Calculated properties

Calculations on atomic oxygen on Ru(10-15) with a preadsorbed 1,3-CHD coverage of 1.2 nm⁻² (1.69 nm² cell, chd: 1,3-cyclohexadiene) with rev-vdW-DF2 (remark: this method missed its lab check on clean surfaces; the clean surface's cell may differ in width) yield an adsorption energy penalty vs. the clean surface (positive = weaker binding) of -0.06 eV.